First-principles data

compound  system  method  remark  Ea (relative to the path's starting point) [eV]  ΔE‡ measured from the infinitely separated reactants [eV]
α-cristobalite SiO2(101) with 4.9 single silanols per nm²  reaction O-H* + V(NEtMe)4 → O-V(NEtMe)3* + HNEtMe (first ligand exchange), 1.63 nm² cell  ωB97M-V//r²SCAN+rVV10  r2SCAN+rVV10 missed its lab check on barriers; a barrierless path may exist; a higher saddle may lie on the way; the saddle covers only a later part of the step  0.06  -1.23